Simulation summary

PET-OMat-S (machine-learned potential) gives L12 AgPt3 an energy of formation of 0.02 eV per atom. BLYP gives intermetallic Ti5Sn3 (space group P63/mcm, No. 193) an energy of formation of -0.17 eV per atom. DFT-PBEsol predicts that the magnesium sulfide MgS2 (space group C2/m, No. 12) has a volume of 20.2 Å³ per atom. DFT (LDA) predicts that SiCO4 (space group C2, No. 5) has an energy of formation of -2.07 eV per atom. PBE+D3(BJ) gives Mo2NbS3Se3 (space group P3m1, No. 156) (+2.25% biaxial strain in the (0001) plane) a volume of 19.3 Å³ per atom. DFT-PBE predicts that the titanium niobium tantalum carbide TiNb2TaC4 (space group P2/m, No. 10) (+1.6% biaxial strain in the (010) plane) has a density of states within about 0.2 eV of the Fermi level of 0.350 states/eV per atom, an energy relative to the unstrained cell of 10.20 meV/atom and a mean in-plane stress, positive in tension of 9.477 GPa. DFT-PBE gives In2GaAlO6 (space group R3) (+1% uniaxial strain along [0001]) a mean electron mass of 0.21 electron masses. DFT-PBEsol predicts that Li8SiGeO8 (space group Amm2) (-1.6% uniaxial strain along [010]) has an energy relative to the unstrained cell of 1.231 meV/atom and a uniaxial stress, positive in tension of -2.330 GPa. DFT-PBEsol predicts that 3C-SiC (space group F-43m) (-2.4% uniaxial strain along [001]) has a static permittivity of 10.4. Experiment gives unstrained SiC (3C, F-43m) a static permittivity of 9.7 (298 K). DFT (r2SCAN) predicts that rhombohedral perovskite lanthanum aluminium oxide has an energy relative to the Pm-3m structure of -2.78 meV/atom. DFT-PBEsol gives Sn2GeSi5 (space group Pm, No. 6) (+3% biaxial strain in the (100) plane) a volume of 25.1 Å³ per atom. HSE06@PBE gives La2YLuO6 (space group P3m1) (remark: doubtful) a calculated smallest direct gap of 5.707 eV. DFT-PBE predicts that CuLi2TeS3I (space group Cm, No. 8) (+2% biaxial strain in the (010) plane) has a mean electron mass of 0.41 electron masses. DFT-PBEsol predicts that niobium monophosphide (NbP) (space group Fm-3m, No. 225) has an energy of formation of -0.70 eV per atom. PBE+D3 predicts that Nowotny–Juza lithium zinc nitride (+0.8% biaxial strain in the (110) plane) has an energy relative to the unstrained cell of 1.315 meV/atom and a mean in-plane stress, positive in tension of 2.459 GPa. hybrid DFT (HSE06) predicts that the lutetium lanthanum tantalum oxide LuLaTa2O8 (space group P2, No. 3) has a calculated smallest direct gap of 5.740 eV. RPBE gives intermetallic Pd2AgSn2 (space group P3m1, No. 156) a volume of 20.6 Å³ per atom. DFT-PBE gives the hafnium germanide Hf3Ge (space group Pm-3n, No. 223) (on the lattice of Nb3Ge) a density of states within about 0.2 eV of the Fermi level of 1.021 states/eV per atom, a shear modulus (Hill average) of 73.14 GPa, a Young's modulus (Hill average) of 196.0 GPa, an elastic constant C11 of 372.3 GPa, an elastic constant C12 of 119.4 GPa and an elastic constant C44 of 49.85 GPa. DFT (r2SCAN) predicts that Ni3Sb2PBr (space group C2, No. 5) (+2.25% uniaxial strain along [100]) has a density of states within about 0.4 eV of the Fermi level of 0.479 states/eV per atom. PET-OMat-S (machine-learned potential) gives PdPtGeSi (space group P4mm, No. 99) a lowest optical phonon at the zone centre (negative if imaginary) of 92.59 cm⁻¹. DFT-PBE predicts that the scandium nickel silicide ScNi2Si2 (space group I4/mmm, No. 139) has a density of states within about 0.2 eV of the Fermi level of 0.688 states/eV per atom, a Drude plasma energy (mean over directions) of 4.966 eV, a Drude plasma energy (in the basal plane) of 4.276 eV, a Drude plasma energy (along c) of 6.117 eV, a resistivity times mean free path, ρλ (mean over directions) of 9.239 10⁻¹⁶ Ω m² and a resistivity times mean free path, ρλ (in the basal plane) of 11.74 10⁻¹⁶ Ω m². PET-OMAD-S (machine-learned potential) gives the cadmium zinc sulfide CdZnS2 (space group P-4m2, No. 115) a shear modulus (Hill average) of 24.42 GPa, a Young's modulus (Hill average) of 65.37 GPa, an elastic constant C11 of 106.1 GPa, an elastic constant C12 of 35.79 GPa, an elastic constant C13 of 58.31 GPa and an elastic constant C33 of 89.87 GPa. PBE0@PBE gives rock salt NaCl a calculated band gap of 7.28 eV. Experiment gives it a band gap of 8.8 eV (single crystal, approximate, from Wannier-Mott exciton series limit). PET-MAD-S 1.6 (machine-learned potential) gives the indium gallium aluminum nitride InGa3Al2N6 (space group P3m1, No. 156) (-2.4% biaxial strain in the (0001) plane) an energy relative to the unstrained cell of 17.39 meV/atom and a mean in-plane stress, positive in tension of -10.24 GPa. DFT-PBEsol predicts that BiFe2AsO6 (space group R3, No. 146) (spins alternating (10-11) planes) (remark: doubtful) has an energy relative to the ferromagnetic start of -178.5 meV per Fe atom. PET-OMat-S (machine-learned potential) predicts that the palladium nickel silicide PdNiSi4 (space group R-3m, No. 166) (remark: doubtful: it relaxed to a cell whose proportions differ from the given one's by over 8%) has a volume of 14.8 Å³ per atom. SCAN gives InAlSe3 (space group Cm) a hole mass (harmonic mean over directions) of 0.809 m_e. GLLB-SC predicts that InGa3Se4 (space group Cm) (+1.6% biaxial strain in the (100) plane, other dimensions held) has a calculated band gap of 1.08 eV. DFT-PBE predicts that the cadmium zinc oxide CdZn3O4 (space group P3m1, No. 156) has a volume of 13.5 Å³ per atom. DFT (r2SCAN) gives the hafnium titanium zirconium oxide HfTiZr2O8 (space group P-1, No. 2) a lattice constant a of 4.801 Å, a lattice constant b of 5.730 Å, a lattice constant c of 5.732 Å, a density of 6.124 g/cm³, a mean distance to the nearest neighbour of 2.017 Å and a shortest distance from O to its first shell of neighbours of 1.974 Å. DFT-PBEsol predicts that rubidium chloride (RbCl) (space group Fm-3m, No. 225) (on the lattice of RbBr) has a mean electronic relative permittivity of 2.245, a long-wavelength refractive index (mean over directions) of 1.498 and a birefringence (extraordinary less ordinary index) of 0.000. Measurements on unstrained RbCl (Fm-3m) find a refractive index of 1.494 (at 589 nm). Measurements on unstrained RbCl (rock-salt, Fm-3m) find an electronic permittivity of 2.18 (300 K). DFT-PBEsol predicts that TiPbO2Se (space group P4mm, No. 99) has a lowest optical phonon at the zone centre (negative if imaginary) of 99.15 cm⁻¹.